First-principles data

Compound & Symmetry & System & Functional & Remark & Result \\
\hline
sapphire (Al2O3) & - & pair made of the O self-interstitial and C substituting for Al, charge +2, spin 1/2, about C1 symmetry, nucleus: Al with 6 O at 1.85 to 1.99 Å, 1.86 Å from the atom with the most spin & DFT-HSE06 & - & quadrupole coupling eQVzz/h of ²⁷Al 2.81 MHz; field-gradient asymmetry η 0.83; net spin on the atom (in its Voronoi cell) -0.003 electrons; net s spin on the atom (in its PAW sphere) -0.002 electrons; net p spin on the atom (in its PAW sphere) -0.004 electrons; net d spin on the atom (in its PAW sphere) 0.001 electrons \\
wurtzite AlN & P6_3mc, No. 186 & pair made of the N vacancy and the Al vacancy, charge +3, spin 3/2, about Cs symmetry, nucleus: Al with 4 N at 1.87 to 1.88 Å, 1.88 Å from the atom with the most spin & DD-PBE0 on HSE06 geometries & a state with opposed spins is lower; the ground state is unsure & quadrupole coupling eQVzz/h of ²⁷Al -2.38 MHz; net spin on the atom (in its Voronoi cell) 0.001 electrons \\
zircon-type HfSiO4 & - & Al substituting for Si, charge 0, spin 1/2, about Cs symmetry, nucleus: Al with 4 O at 1.70 to 1.82 Å, part of the defect, 1.82 Å from the atom with the most spin & DFT-HSE06 & a lower, rearranged state exists; the sign means little, as η is near 1 & quadrupole coupling eQVzz/h of ²⁷Al 13.9 MHz; field-gradient asymmetry η 0.92 \\